Calculated properties

CoRh (space group P4/mmm), (110) face, 3.8 Å film by DFT (PBE) (remark: doubtful) → mean nearest-neighbour (NN) spacing 2.413 Å, film thickness measured between the outermost atomic centers 1.814 Å, separation of the closest pair of atoms 2.319 Å